Compound & Space group & Case & Theory & Remark & Result & observed \\
\hline
La2PdSb2 & P6_3mc & neutral point defect V_La (site 1 of 2), relative to the pure elements, supercell of 40 atoms & DFT (PBEsol) & - & defect formation energy 4.67 eV & - \\
AlPd3Pt4 & I4/mmm & - & r2SCAN meta-GGA & - & density of states within about 0.4 eV of the Fermi level 0.914 states/eV per atom & - \\
Cl6KV & Imm2 & - & HSE06 hybrid DFT & - & calculated band gap 1.82 eV & - \\
BaBiO6Rh & P312 & - & DFT-LDA & doubtful: it includes the strain energy of another functional's geometry & energy of formation -1.57 eV/atom & - \\
silicon(IV) sulfide (SiS2) & C2 & - & r2SCAN meta-GGA & - & calculated widest gap near the Fermi level 2.829 eV; calculated gap between filled and empty levels 2.829 eV & - \\
AlCa4Zn2 & R-3m & - & r2SCAN meta-GGA & - & calculated band gap 0.00 eV & - \\
theta-aluminium oxide & - & point defect Mo_Al (6-fold site), 1-in-12 replacement & HSE06 hybrid DFT & - & calculated widest gap near the Fermi level 3.822 eV; calculated gap between filled and empty levels 3.822 eV; net spin moment of the cell 3 μB & undoped Al2O3 (θ, C2/m): band gap 7.4 eV \\
CoNi3Pd & Cm & (010) slab, film 5.1 angstroms in thickness & HSE06 hybrid DFT & doubtful: the cells may be in different spin or electronic states, so their differences needn't come from the stated change & work function 4.14 eV & - \\
AgAu5 & P-62m & (10-10) slab, film 17.2 angstroms in thickness & TM & doubtful: it includes the strain energy of another functional's geometry & surface energy 1.44 J/m2 & - \\
Mo4Nb & I4/m & (100) slab, film 3.5 angstroms in thickness & HISS & doubtful: it includes the strain energy of another functional's geometry & surface energy 3.32 J/m2 & - \\
Mg5Rh4Pd & P4/mmm & - & PET-OMAD-S (machine-learned potential) & - & bulk modulus 116 GPa & - \\
Br6Cu2Sn & R-3 & free-standing 2D crystal, 1 ML & HSE06+D3 & - & ionization energy 6.75 eV & - \\
Ba2CuPtZn6 & R-3m & - & DFT (PBEsol) & - & bulk modulus 64 GPa & - \\
ordered Ge0.125Si0.875 & P1 & point defect Al_Si (site 6 of 14), 1-in-28 replacement & HSE06 hybrid DFT & doubtful: it includes the strain energy of another functional's geometry & substitution energy 1.09 eV & - \\
bismuth selenide iodide (BiSeI) & P2_1/m & point defect S_I, 1-in-8 replacement & mBEEF & - & calculated widest gap near the Fermi level 1.662 eV; calculated gap between filled and empty levels 0.000 eV & undoped BiSeI (Pnma): optical gap 1.28 eV (optical absorption) \\
Cu2InSn & Pmmn & (100) slab, film 4.1 angstroms in thickness & HISS+SOC & doubtful: it includes the strain energy of another functional's geometry & surface energy 0.89 J/m2 & - \\
GeHfIr & P6_3mc & neutral point defect V_Ir, 36-site supercell & DFT (PBEsol) & - & density of states within about 0.4 eV of the Fermi level 0.549 states/eV per atom & - \\
AuNiSbSn & - & (11-20) thin film, thickness: approx. 10 Å, indexing: ordered cell, substitution: Ge for outermost Sn & SG4 & - & work function 4.51 eV & - \\
La2Sn5 & P2/m & point defect Ba_La (12-fold site), 1-in-8 replacement & HSE06 hybrid DFT & doubtful & substitution energy 1.13 eV & - \\
Hf2ZrSnSe8 & P2/m & S substituting for Se (site 2 of 4), 1 in 16 & optB88-vdW & doubtful: it includes the strain energy of another functional's geometry & substitution energy -0.54 eV & - \\
L12 TiPt3 & Pm-3m & (311) surface, 3.5 Å film & r2SCAN meta-GGA & - & density of states within about 0.2 eV of the Fermi level 0.866 states/eV per atom & - \\
Sr2TiSnO6 & Fm-3m & - & WC & - & volume 12.7 Å³/atom & - \\
Ca2TeCl2 & P-3m1 & - & vdW-DF3-opt2 & - & volume 27.5 Å³/atom & - \\
Zn6S2Te3Se & P1 & - & r2SCAN meta-GGA & - & volume 24.3 Å³/atom & - \\
FePt2 & P63/mmc & (10-10) surface, 14.9 Å film & DFT (PBEsol) & - & net moment 1.30 μB/atom & - \\
AgAlO2 & P63/mmc & Co substituting for Ag, 1 in 8 & LC-ωPBE & - & calculated widest gap near the Fermi level 7.094 eV; calculated gap between filled and empty levels 7.094 eV; net spin moment of the cell 2 μB; largest spin moment on one atom 2.006 μB & undoped AgAlO2 (β, cristobalite type): band gap 2.95 eV \\
La2ScPt3Si4 & P-4m2 & neutral Pt-on-Si antisite (site 2 of 3), 30-atom cell, from the pure elements & MACE-MPA-0 (machine-learned potential) & - & defect formation energy 0.94 eV & - \\
Rh2Co3 & P-6m2 & - & PET-OMat-S (machine-learned potential) & - & energy of formation 0.05 eV/atom & - \\
FeMnS3 & P2_1/m & - & DFT (PBEsol) & - & density of states within about 0.2 eV of the Fermi level 0.702 states/eV per atom; spin polarisation near the Fermi level -30.35 %; largest spin moment on one atom 2.177 μB & - \\
Al2MgSe4 & I-42m & point defect Br_Se, 1-in-20 replacement & MACE-MPA-0 (machine-learned potential) & - & substitution energy 0.14 eV & - \\
Co2Fe2Ga2IrNi & P-4m2 & point defect Ge_Ni, 1-in-4 replacement & DFT (PBEsol) & - & density of states within about 0.4 eV of the Fermi level 0.828 states/eV per atom; spin polarisation near the Fermi level -48.30 %; net spin moment of the cell 34.95 μB; largest spin moment on one atom 2.852 μB & - \\
C2CdCoO6 & R-3 & neutral point defect C_Cd, relative to the pure elements, supercell of 40 atoms & r2SCAN meta-GGA & - & defect formation energy 7.46 eV & - \\